DFT results

| formula | space group | functional | result |
|---|---|---|---|
| Sn2GeSi3N8 | Pm | DFT-r2SCAN | Sn–neighbour distance averaged over the 4 closest atoms 1.999 Å; Ge–neighbour distance averaged over the 4 closest atoms 1.846 Å |
| Zr2SnGeSi2N8 | Pm | DFT-PBE | Sn–neighbour distance averaged over the 4 closest atoms 2.021 Å; Zr–neighbour distance averaged over the 4 closest atoms 2.071 Å |
| SnGeSi2O8 | P1, no. 1 | DFT-PBE | Sn–neighbour distance averaged over the 4 closest atoms 1.952 Å |
| Sn5Ge11 | Pm | DFT-r2SCAN | Sn–neighbour distance averaged over the 4 closest atoms 2.686 Å |
| Sn3SiS4Se4 | P1, no. 1 | DFT-PBEsol | Sn–neighbour distance averaged over the 4 closest atoms 2.496 Å |
| Ge2SnN4 | Cc, no. 9 | DFT-PBE | Sn–neighbour distance averaged over the 4 closest atoms 2.032 Å |
| Ba4CdSnAs4 | Cm, no. 8 | DFT-PBEsol | Sn–neighbour distance averaged over the 4 closest atoms 2.954 Å |
| Mg4Ge2SnSiN8 | P1, no. 1 | DFT-PBE | Sn–neighbour distance averaged over the 4 closest atoms 2.063 Å |
| SnGeSi | Cm, no. 8 | DFT-r2SCAN | Sn–neighbour distance averaged over the 4 closest atoms 2.654 Å |